Hf2NiC (space group Cmcm), (001) surface, 10.1 Å film by BLYP → electronic density of states near the Fermi level (within about 0.2 eV) 0.638 states/eV per atom
Cu1 Dy1 Sb2 (space group P4/nmm) by DFT-r2SCAN → electronic density of states near the Fermi level (within about 0.2 eV) 0.815 states/eV per atom, spin polarisation near the Fermi level -65.78 %, largest atomic spin magnetic moment 4.583 Bohr magnetons
Rh3 Y2 Zr1 (space group P3̄m1), (101̄0) surface plane, 8.2 Å film by r²SCAN+SOC → electronic density of states near the Fermi level (within about 0.2 eV) 0.500 states/eV per atom
Al2 B2 Fe3 (space group Cmmm), (100) surface plane, 7.2 Å film by HSE12 → electronic density of states near the Fermi level (within about 0.2 eV) 0.174 states/eV per atom, spin polarisation near the Fermi level -3.70 %, largest atomic spin magnetic moment 3.200 Bohr magnetons